At the r2SCAN0 level, magnesium fluorotitanate in Fm$\bar{3}$m shows a calculated smallest direct gap of 8.068 eV.
According to r2SCAN+rVV10, Cr1 Mn1 S6 Ta1 in Cm (remark: doubtful: the cell and its end members may not have kept one structure) has an energy of mixing from TaMn2S6 and TaCr2S6 in the C2/m structure of -42.88 meV/atom.